Formula, Case, Theory, Remark, "Formation energy standard deviation among defect sites, charge +2 [eV]", "Formation energy standard deviation among defect sites, charge 0 [eV]"
2H-filled V_O in a-InGaZnO4 (cooled at 3 K/ps), "EF = CBM, chemical-potential references ½O2, ½H2", HISS, a learned potential made the glass; not checked against measurements, 0.49, 0.58